Calculated properties

formula; space group; case; functional; remark; result
trigonal Ga3Rh2Ru; P-3m1; (10-10) face, 3.7-Å-thick slab; HSE06 hybrid DFT; doubtful: it includes the strain energy of another functional's geometry; surface formation energy 2.18 J/m²
monoclinic NbSe2; Cm; -; GFN1-xTB (tight binding); -; average DOS within approximately ±0.4 eV of the Fermi level 1.049 states/eV per atom
hexagonal Al3AuRh2Zr3; P-62m; -; DFT (PBEsol); -; lowest optical phonon frequency at Γ (imaginary shown as negative) 102.8 cm^-1
trigonal NbTi5CN5; P3m1; neutral Vac_N (site 5 of 5), relative to the pure elements, supercell of 48 atoms; HSE06 hybrid DFT; doubtful: it includes the strain energy of another functional's geometry; defect formation enthalpy ΔH_f 2.68 eV
rhombohedral RhAg2Cl6; R-3; neutral Vac_Cl, relative to the pure elements, supercell of 36 atoms; MACE-MPA-0 (machine-learned potential); doubtful: it includes the strain energy of another functional's geometry; defect formation enthalpy ΔH_f 1.32 eV
cubic AlKFr2Cl6; Fm-3m; (110) face, 15.0-Å-thick slab; DFT (PBEsol); -; VBM depth below vacuum 6.29 eV
monoclinic MoTl2O4; C2; Ca_Tl (6-fold site), 1/8 substitution; r2SCAN meta-GGA; -; "calculated widest DOS gap near the Fermi level E_F 3.226 eV; calculated E_LUMO − E_HOMO 0.000 eV"
orthorhombic V7SiAl4C4; Aem2; dopants far apart; HSE06 hybrid DFT; -; average DOS within approximately ±0.4 eV of the Fermi level 0.398 states/eV per atom
orthorhombic Fe3B; Pnma; (010) face, 9.8-Å-thick slab; HSE12s; doubtful: it includes the strain energy of another functional's geometry; surface formation energy 1.99 J/m²
monoclinic Mo3N2; C2/c; neutral Mo_i, 30-site supercell; HSE06 hybrid DFT; -; average DOS within approximately ±0.4 eV of the Fermi level 0.370 states/eV per atom
monoclinic CuTeSeCl; P2_1/c; free-standing 2D crystal, 2 layers thick; r2SCAN+D3(BJ); -; cleavage energy 0.39 J/m²
orthorhombic SnSr2O4; Cmce; Na_Sr, 1/8 substitution; r2SCAN+D3(BJ); -; ΔE_sub 5.03 eV